First-principles data

We ran r2SCAN+rVV10 on one Y atom on free-standing monolayer 1H-MoSe2 with one Mo vacancy (at its deepest site) and found that its absolute out-of-plane displacement from the sheet mid-plane is 0.00 Å, its atoms-in-molecules (AIM) charge on Y is 1.74 e, its minimum Y–Se distance is 2.74 Å and its minimum Y–Mo distance is 3.43 Å.
When isolated Ga atom on a suspended pristine GaSe monolayer (at the first-order saddle point of the penetration path) is calculated with r2SCAN+rVV10, the absolute out-of-plane displacement from the sheet mid-plane is 2.94 Å, the atoms-in-molecules (AIM) charge on Ga is 0.41 e, the site-projected moment of Ga (Hirshfeld scheme) is 0.34 Bohr magnetons, the net spin moment is 1 Bohr magnetons, the minimum Ga–Se distance is 2.31 Å and the smallest Ga···Ga distance is 2.47 Å.